Computed values

When PdIn2 (space group R-3m) (at the lattice parameters of AgIn2) is calculated with DFT-LDA, the D(E) averaged from about 0.2 eV below to about 0.2 eV above EF is 0.430 states/eV per atom and the mean Fermi velocity ⟨vF⟩ is 8.508 10⁵ m/s.
We ran GGA-PBEsol on Li2ZnSnS3Se (space group P1) and found that its speed of sound (shear waves, polycrystal) is 2.208 km/s and its Debye temperature ΘD from the average sound velocity is 263.5 K.
We ran PET-MAD-S 1.6 (machine-learned potential) on CaScZn4 (space group Pmmm) ((001)-plane biaxial strain: -1%) (remark: without LO-TO splitting) and found that its top zone-centre optical mode is 234 cm^-1.
We ran GGA-PBEsol on CsNaMg2SbAs (space group Imm2) and found that its longitudinal wave velocity of the polycrystalline aggregate is 2.993 km/s, its speed of sound (shear waves, polycrystal) is 1.640 km/s and its Debye temperature ΘD from the average sound velocity is 173.2 K.
When Ba4PI4Br (space group C2/m) is calculated with r²SCAN (remark: doubtful), the average electron effective mass is 0.55 m_e.
We ran GGA-PBEsol on V3In (space group Pm-3n) (at 6 GPa) and found that its calculated bandgap is 0.0 eV. Experimentally, V3In (A15, Pm-3n) at ambient pressure has a band gap of 0 eV (a metal, no gap).
When BeZnSi2Sb2P2 (space group C2) is calculated with GGA-PBEsol, the bulk modulus is 74 GPa.
When RuRhAu2 (space group F222) is calculated with WC, the D(E) averaged from about 0.4 eV below to about 0.4 eV above EF is 1.372 states/eV per atom and the mixing enthalpy with respect to I41/amd RhAu and I41/amd RuAu is 25.92 meV per atom.
We ran r²SCAN on ZnIn2TiO6 (space group R3) (-1.5% uniaxial strain along [0001]) and found that its average transverse strain is 0.264 %.
When MgPt6Cu (space group Fm-3m) is calculated with GGA-PBEsol, the lowest q = 0 optical phonon frequency ν_opt (minus sign if imaginary) is 76.19 cm^-1, the λep is 0.388 and the mean free path of electrons at 300 K is 8.798 nm.
We ran r²SCAN on Ca2Rh3Cd (space group R-3m) and found that its D_calc is 7.335 g/cc, its mean distance to the closest neighbouring atom is 2.856 angstrom, its lattice parameter a is 5.466 angstrom, its lattice parameter c is 13.15 angstrom and its mean distance d_avg of the 6 nearest atoms from the Cd site is 2.701 angstrom.
We ran PET-MAD-S 1.6 (machine-learned potential) on MgZnO2 (space group P3m1) (SL with (m, n) = (4, 4)) and found that its volume per atom is 12 Å3/atom.
When Pt4NbV3 (space group I4/mmm) is calculated with HSE (remark: without LO-TO splitting), the top zone-centre optical mode is 256 cm^-1.
We ran r²SCAN on Ti2MoSi (space group P4_2/mmc) and found that its D(E) averaged from about 0.2 eV below to about 0.2 eV above EF is 1.246 states/eV per atom.
When NaCaAt3 (space group P6_3/mmc) (at 3 GPa) is calculated with PET-MAD-S 1.6 (machine-learned potential), the volume per atom is 40 Å3/atom.
When Pt2CuAs (space group Fm-3m) is calculated with HSE, the bulk modulus is 181 GPa.